Calculated properties

Formula  Symmetry  Method  Result
AsSeI  P21/m  MACE-MPA-0+D3(BJ) (machine-learned potential)  maximum zone-centre phonon frequency ω_max of the modelled cell 251.5 cm⁻¹
ZnCdS2  Pmc21  r2SCAN  maximum zone-centre phonon frequency ω_max of the modelled cell 324.0 cm⁻¹; E_mix (ref. CdS and ZnS, both P63mc) 11.55 meV/atom
CdPb3Te2S2  Pmmm  PBEsol  maximum zone-centre phonon frequency ω_max of the modelled cell 153.0 cm⁻¹
VTa5Se4  Cmmm  r2SCAN+rVV10  maximum zone-centre phonon frequency ω_max of the modelled cell 320.1 cm⁻¹; E_mix (ref. Ta3Se2 and V3Se2, both I4/mmm) 0.650 meV/atom
Cd4Zn2Se3STe2  C2  HSE06  maximum zone-centre phonon frequency ω_max of the modelled cell 259.9 cm⁻¹; E_mix (ref. Cd2ZnS2Te and Cd2ZnSe2Te, both Imm2) 1.616 meV/atom
Sb3GaAlAs5  Cm  PBEsol  maximum zone-centre phonon frequency ω_max of the modelled cell 254.5 cm⁻¹
ordered In0.5Ga0.5Se0.5S0.5  Pm  r2SCAN  maximum zone-centre phonon frequency ω_max of the modelled cell 400.8 cm⁻¹; E_mix (ref. InGaS2 and InGaSe2, both P21/m) 6.235 meV/atom
RbAsH  P-1  HSE06  maximum zone-centre phonon frequency ω_max of the modelled cell 2038 cm⁻¹